DFT results

[r2SCAN] strontium zirconium oxide (Sr₃ZrO₅) in Pnma: theoretical density = 4.95 g cm⁻³, energy relative to competing phases = 50 meV atom⁻¹, cohesive energy per atom = 6.08 eV/atom
[r2SCAN] calcium iron nitride (CaFeN₂) in P2₁/c: net spin moment = 0.0 μ_B/atom
[rev-vdW-DF2] magnesium germanium arsenide (MgGeAs₂) in I-42d: theoretical density = 4.08 g cm⁻³, energy relative to competing phases = 20 meV atom⁻¹
[HSE06] sodium hafnium phosphide (Na₅HfP₃) in P2₁/c: net spin moment = 0.0 μ_B/atom